| compound | theory | result |
|---|---|---|
| Sb for Ge in the film (site 1, with 3 Ti, 1 Ge and 3 Si as neighbours) at a contact of amorphous Ti0.50(Si,Ge)0.50 on Si0.5Ge0.5, sample 21 | r2SCAN (VASP, relaxed, spin orbit: False) | ΔE<sub>seg</sub> (bulk reference) -1.03 eV; Φ<sub>Bn</sub> shift -0.0209 eV; dopant-induced volume change 7.94 Å3 |
| substitutional antimony impurity at the amorphous-Ni<sub>0.50</sub>Si<sub>0.50</sub>-on-Si contact (sample 1, atomic plane 2, Si site 4, first shell of 2 Ni and 3 Si) | PET-MAD (a learned potential, unrelaxed) | ΔE<sub>seg</sub> (bulk reference) 0.178 eV |